(100) Ni2Sc2Si surface [Immm, No. 71], film 5.8 angstroms in thickness / HSE06 / calculated energy gap: 0.00 eV
ordered BaS0.8Te0.2 [Immm, No. 71] / MACE-MPA-0 (machine-learned potential) / Hill-averaged shear modulus G_H: 23.67 GPa / Hill-averaged Young's modulus: 59.47 GPa / max. Γ phonon freq. (computed cell): 222.6 cm⁻¹ / Poisson's ratio (Voigt–Reuss–Hill average): 0.256 / polycrystalline P-wave velocity: 4.065 km/s / transverse wave speed c_T in a polycrystalline solid: 2.327 km/s
Zn2Ag2Sr [P4/nmm, No. 129] / optB88-vdW / density of states N(E) averaged over approximately E_F ± 0.2 eV: 0.490 states/eV per atom
(100) RhIr8 surface [I4/mmm, No. 139], film 16.2 angstroms in thickness / HSE06 (remark: doubtful: it includes the strain energy of another functional's geometry) / E_surf: 3.43 J/m2
(001) tin(IV) oxide surface [Fd-3m, No. 227], film 4.5 angstroms in thickness / PBEsol / VBM depth below vacuum: 6.45 eV; vs experiment: SnO2 (P42/mnm): ionisation energy = 8.6 eV
(10-10) In3PtIr2Mg3 surface [P-62m, No. 189], film 6.6 angstroms in thickness / r2SCAN+SOC (remark: doubtful: it includes the strain energy of another functional's geometry) / E_surf: 1.28 J/m2
Pt3PdSe8 [R-3, No. 148] / MACE-MPA-0 (machine-learned potential) / cell volume per atom: 20.0 Å^3/atom
Ti2IrRhNi2Al2 [P-4m2], neutral Ti-on-Al antisite, 32-atom cell / r2SCAN / density of states N(E) averaged over approximately E_F ± 0.4 eV: 0.759 states/eV per atom
Zr3Sn [Pm-3m], (111) surface, 7.6 Å film / r2SCAN+SOC (remark: doubtful: it includes the strain energy of another functional's geometry) / E_surf: 1.47 J/m2
ordered ScSe0.5S0.5 [P63/mmc, No. 194], Br-for-Se substitution, sublattice concentration 1/8 / rev-vdW-DF2 / density of states N(E) averaged over approximately E_F ± 0.4 eV: 0.441 states/eV per atom
strontium indium oxide [P21/m, No. 11] / PBEsol / enthalpy of formation: -2.02 eV/atom
NiTi3 [Pm-3n, No. 223] / LDA / density of states N(E) averaged over approximately E_F ± 0.4 eV: 1.349 states/eV per atom
Mn2FeCo, (11-20) film, about 7 Å thick, with Ti for the outermost Mn / r2SCAN (remark: doubtful) / density of states N(E) averaged over approximately E_F ± 0.2 eV: 1.002 states/eV per atom / spin polarization near the Fermi level: -21.32 % / largest single-site spin moment (m_max): 3.432 Bohr magnetons
Cu2NiPt [I4/mmm, No. 139], neutral Ni-on-Cu antisite, 32-atom supercell, elemental reference states / HSE06 (remark: doubtful: it includes the strain energy of another functional's geometry) / E_f: -3.79 eV
LaK3Br6 [R-3, No. 148] / DSH / calculated largest spacing between adjacent energy levels near the Fermi level: 7.911 eV / calculated gap between the highest occupied and lowest unoccupied levels: 7.911 eV
ordered In0.25Ga0.75Te0.5Se0.5 [Cm, No. 8], isolated sheet, layer count 1 / HSE06+D3 / cleavage energy: 0.18 J/m2